crystal; symmetry; case; theory; remark; result
sudovikovite (platinum(IV) selenide); -; Al incorporated on the Pt sublattice (AlPt), sublattice concentration 1/9; HSE06; -; density of states within about 0.4 eV of the Fermi level 0.124 states/eV per atom
Ru₅Ge; P2/m, monoclinic; -; mBEEF; -; density of states within about 0.4 eV of the Fermi level 1.018 states/eV per atom
Cu₉Co₄Ru; P6̄m2, hexagonal; -; LDA; -; "density of states within about 0.4 eV of the Fermi level 0.867 states/eV per atom; spin polarisation near the Fermi level -46.19 %; largest spin moment on one atom 1.409 μB"
Fe₂YSiP; I4mm, tetragonal; -; LAK; -; density of states within about 0.4 eV of the Fermi level 0.563 states/eV per atom
Al₄Cu₂NiIr; Cmm2, orthorhombic; -; r2SCAN; -; density of states within about 0.4 eV of the Fermi level 0.271 states/eV per atom
Al₂CuHf; P4/mmm, tetragonal; neutral Cu-site vacancy (VCu), 32-atom supercell; r2SCAN; -; density of states within about 0.4 eV of the Fermi level 0.365 states/eV per atom
nickel monoselenide; R3̄m, rhombohedral; Sb incorporated on the Ni sublattice (SbNi), sublattice concentration 1/14; LDA; -; density of states within about 0.4 eV of the Fermi level 0.785 states/eV per atom
Fe₁₁Si₅; Pm3̄m, cubic; Li incorporated on the Si sublattice (LiSi) (site 2 of 3), sublattice concentration 1/10; HSE06; -; "density of states within about 0.4 eV of the Fermi level 0.351 states/eV per atom; spin polarisation near the Fermi level -34.89 %; net spin moment of the cell 57.29 μB; largest spin moment on one atom 3.049 μB"
CrTa₂B₆; P6/mmm, hexagonal; neutral Cr-site vacancy (VCr), 36-atom supercell; LDA; -; "density of states within about 0.4 eV of the Fermi level 0.379 states/eV per atom; spin polarisation near the Fermi level 1.62 %"
Sn₂La₆NO; Fm3̄m, cubic; As incorporated on the N sublattice (AsN), sublattice concentration 1/4; WC; -; density of states within about 0.4 eV of the Fermi level 0.793 states/eV per atom
Ga₃ZnAg₄La₂; P4̄m2, tetragonal; neutral La-site vacancy (VLa), 30-atom supercell; PBEsol; -; density of states within about 0.4 eV of the Fermi level 0.608 states/eV per atom
SnZn₃Sr₂Ge₄; P4̄m2, tetragonal; neutral Ge on the Zn site (GeZn) (5-fold site), 30-atom supercell; PBEsol; -; density of states within about 0.4 eV of the Fermi level 0.287 states/eV per atom
Ga₂Ir₂Fe₂TiZr; P4̄m2, tetragonal; -; PBEsol; -; density of states within about 0.4 eV of the Fermi level 0.355 states/eV per atom
Cu₂NiSi; Fmmm, orthorhombic; -; SOGGA; -; density of states within about 0.4 eV of the Fermi level 0.369 states/eV per atom
Al₅Co₂RhRu₂; Pm, monoclinic; -; optB88-vdW; -; density of states within about 0.4 eV of the Fermi level 0.495 states/eV per atom
Sc3Zr; C2/m; neutral Zr vacancy, 32-atom cell; r2SCAN+SOC; -; density of states within about 0.4 eV of the Fermi level 1.492 states/eV per atom
La4PoTe3; Pm-3m; -; LDA; -; density of states within about 0.4 eV of the Fermi level 0.574 states/eV per atom
Ga₃IrTa₂; P6₃/mmc, hexagonal; -; r2SCAN; doubtful: the average over energy may be far from the value at the Fermi level itself, and can even change the other way; density of states within about 0.4 eV of the Fermi level 0.468 states/eV per atom
GaPdRuZr; I4̄m2, tetragonal; neutral Ru on the Zr site (RuZr), 32-atom supercell; r2SCAN+SOC; -; density of states within about 0.4 eV of the Fermi level 0.437 states/eV per atom
Pd2Ni2GeSi; P4mm; neutral Si-on-Pd antisite (next to 4 Ge, 4 Ni, 4 Pd and 1 Si), 24-atom cell; mBEEF; -; density of states within about 0.4 eV of the Fermi level 0.338 states/eV per atom
full-Heusler Co₂MnGe; -; Ru incorporated on the Ge sublattice (RuGe), sublattice concentration 1/8; r2SCAN; -; "density of states within about 0.4 eV of the Fermi level 0.370 states/eV per atom; spin polarisation near the Fermi level 60.85 %; net spin moment of the cell 44 μB; largest spin moment on one atom 3.303 μB"
InCoRhSc; F4̄3m, cubic; neutral Sc-site vacancy (VSc), 32-atom supercell; r2SCAN+rVV10; -; density of states within about 0.4 eV of the Fermi level 0.444 states/eV per atom
η-carbide-type Cu₂Ti₄O; -; -; TM; -; "density of states within about 0.4 eV of the Fermi level 0.841 states/eV per atom; spin polarisation near the Fermi level -12.01 %; largest spin moment on one atom 0.319 μB"
AlPtCo₅Nb; Amm2, orthorhombic; -; optPBE-vdW; -; "density of states within about 0.4 eV of the Fermi level 1.145 states/eV per atom; spin polarisation near the Fermi level -41.23 %; largest spin moment on one atom 1.353 μB"
Ti2Ni3; Cmcm; Pt substituting for Ni (next to 7 Ni and 5 Ti), 16.7% Pt; LDA; -; density of states within about 0.4 eV of the Fermi level 0.846 states/eV per atom
Mo₃NbSe₆Te₂; P1, triclinic; Sb incorporated on the Se sublattice (SbSe) (site 1 of 6), sublattice concentration 1/12; rVV10; doubtful: it relaxed to a cell whose proportions differ from the given one's by over 8%; density of states within about 0.4 eV of the Fermi level 0.523 states/eV per atom
Pt₄ScCa₂Si₃; C222, orthorhombic; -; r2SCAN; -; density of states within about 0.4 eV of the Fermi level 0.510 states/eV per atom
YPt6Ga; P4/mmm; -; HISS; -; density of states within about 0.4 eV of the Fermi level 0.462 states/eV per atom
Ga₂Co₃Fe₃; Pmmm, orthorhombic; neutral Co on the Ga site (CoGa), 32-atom supercell; N12; -; "density of states within about 0.4 eV of the Fermi level 0.855 states/eV per atom; spin polarisation near the Fermi level -37.28 %; net spin moment of the cell 42.99 μB; largest spin moment on one atom 2.598 μB"
SnGe₅; Pmm2, orthorhombic; Sb incorporated on the Ge sublattice (SbGe) (site 4 of 7), sublattice concentration 1/20; PBEsol; -; density of states within about 0.4 eV of the Fermi level 0.199 states/eV per atom
AlIr₂W; P4/mmm, tetragonal; -; r2SCAN+D3(BJ)-ATM; -; density of states within about 0.4 eV of the Fermi level 0.259 states/eV per atom
SnPd₄Ba₂Sb₃; C222, orthorhombic; -; LDA; -; density of states within about 0.4 eV of the Fermi level 0.534 states/eV per atom